{"formula": "Al(111) on LiCl(001) (rock salt structure)", "xc": "r2SCAN+rVV10", "remark": "this method failed a lab check: a work of adhesion's change between two substrates", "work of separation [J/m²]": 0.260, "work of adhesion (at most twice the metal's surface energy) [J/m²]": 0.261, "contact angle [degrees]": 138}